CdZn3S3Se (Pm)
functional: DFT-PBEsol
cell length a: 6.437 Å
b lattice parameter: 3.903 Å
unit-cell edge length c: 6.791 Å
mass density: 4.708 g/cm3
⟨dNN⟩: 2.356 Å
β angle of the conventional unit cell: 90.04 deg